DFT results

Compound  Space group  Case  Theory  Result
Sc2CuGa8  P4/mmm, #123  -  r2SCAN meta-GGA  DOS within ~0.4 eV of EF 0.354 states/eV per atom
Ta3CB2  Amm2, #38  -  optB88-vdW  DOS within ~0.4 eV of EF 0.410 states/eV per atom
Tl5Bi3  I4/mcm  +1.5% uniaxial strain along [100]  DFT-LDA  DOS within ~0.4 eV of EF 0.521 states/eV per atom; ΔE vs. the undeformed cell 0.462 meV/atom; axial stress under uniaxial loading (tensile positive) 0.285 GPa
HfNbGe2O8  P-4m2, #115  -  DFT-LDA  DOS within ~0.4 eV of EF 0.175 states/eV per atom